With r2SCAN+DMFT at 600 K, we obtain for Mn4AlF15 (C2/c) (double counting: following, bands: r2scan, kelvin: 600) a fractional character of one magnetic ion type at the poorer band-gap edge from DMFT of 82 %.